Simulation summary

[optB86b-vdW] HfSSe (S-Hf-Se from the bottom) on SnS2 bilayer with both layers on AbC sites, sites lettered from the bottom, anions in capitals, strained to a common lattice (remark: not checked against measurements): electrostatic potential step Δφ across the slab (vacuum above minus below) = 63.7 mV, in-plane rigid-layer mode frequency = 17.4 1/cm, rigid-layer breathing mode frequency = 31.8 1/cm
[optB86b-vdW] SnSSe (S-Sn-Se from the bottom) on SnSe2 bilayer midway between AbC AbC and AbC BcA stacking, sites lettered from the bottom, anions in capitals, strained to a common lattice (remark: not checked against measurements): electrostatic potential step Δφ across the slab (vacuum above minus below) = 237.7 mV
[optB86b-vdW] bilayer of SnSSe (Se-Sn-S from the bottom) on GaSe midway between AbbA BcA and AbbA CaB stacking, sites lettered from the bottom, anions in capitals, strained to a common lattice (remark: not checked against measurements): electrostatic potential step Δφ across the slab (vacuum above minus below) = -395.2 mV
[optB86b-vdW] bilayer of SnSSe (Se-Sn-S from the bottom) on HfSe2 in AbC CaB stacking, sites lettered from the bottom, anions in capitals, strained to a common lattice (remark: not checked against measurements): electrostatic potential step Δφ across the slab (vacuum above minus below) = -248.8 mV
[HSE06-D3(BJ) on r2SCAN+rVV10 geometries] AbbA BaC antiparallel bilayer of CdI2-type ZnCl2 on GaS, sites lettered from the bottom, anions in capitals, strained to a common lattice (remark: not checked against measurements): electrostatic potential step Δφ across the slab (vacuum above minus below) = 68.1 mV
[optB86b-vdW] 3-layer stack of α-In2Se3-type Ga2Se3 (fourfold side down) in AbBcA BcCaB CaAbC stacking, sites lettered from the bottom, anions in capitals (remark: not checked against measurements; rough, as the gap is nearly or fully closed): electrostatic potential step Δφ across the slab (vacuum above minus below) = -2153.6 mV, out-of-plane polarization P_2D (positive upward) = -19.068 pC/m
[rev-vdW-DF2] bilayer of GaSe-type Ga2SeTe (Se-Ga-Ga-Te from the bottom) on SnSe2 in AbC AbbA stacking, sites lettered from the bottom, anions in capitals, strained to a common lattice (remark: not checked against measurements; rough, as the gap is nearly or fully closed): electrostatic potential step Δφ across the slab (vacuum above minus below) = 491.5 mV, in-plane rigid-layer mode frequency = 16.4 1/cm, rigid-layer breathing mode frequency = 24.5 1/cm
[rev-vdW-DF2] antiparallel bilayer of GaSe-type AlSe on PtSe2 in AbC CbbC stacking, sites lettered from the bottom, anions in capitals, strained to a common lattice (remark: not checked against measurements): electrostatic potential step Δφ across the slab (vacuum above minus below) = 116.7 mV
[rev-vdW-DF2] bilayer of BiTeI (Te-Bi-I from the bottom) in AbC CbA stacking, sites lettered from the bottom, anions in capitals (remark: not checked against measurements): electrostatic potential step Δφ across the slab (vacuum above minus below) = -721.9 mV
[optB86b-vdW] antiparallel-oriented AlSe-on-ZrS2 heterobilayer (GaSe-type AlSe), AbC-BaaB, sites lettered from the bottom, anions in capitals, strained to a common lattice (remark: not checked against measurements): electrostatic potential step Δφ across the slab (vacuum above minus below) = 32.1 mV, in-plane rigid-layer mode frequency = 13.3 1/cm, rigid-layer breathing mode frequency = 33.8 1/cm
[HSE06-D3(BJ) on r2SCAN+rVV10 geometries] untwisted (0°) GaSe bilayer with AbbA BccB interlayer registry, under a vertical pressure of 8 GPa, sites lettered from the bottom, anions in capitals (remark: not checked against measurements): electrostatic potential step Δφ across the slab (vacuum above minus below) = -53.3 mV
[HSE06-D3(BJ) on r2SCAN+rVV10 geometries] untwisted (0°) GaS bilayer with AbbA BccB interlayer registry, under a vertical pressure of 2 GPa, sites lettered from the bottom, anions in capitals (remark: not checked against measurements): electrostatic potential step Δφ across the slab (vacuum above minus below) = -15.3 mV